First-principles data

We ran DFT-LDA on ZnCd7SeTe7 in Pmm2 (remark: doubtful: it includes the strain energy of another functional's geometry) and found that its ΔH_mix relative to Zn₈SeTe₇ (Pmm2) and Cd₈SeTe₇ (Pmm2) is 7.974 meV atom⁻¹.

When Zn₃Cd₅SeTe₇ in Pmm2 is calculated with DFT-LDA (remark: doubtful: it includes the strain energy of another functional's geometry), the ΔH_mix relative to Zn₈SeTe₇ (Pmm2) and Cd₈SeTe₇ (Pmm2) is 5.145 meV atom⁻¹.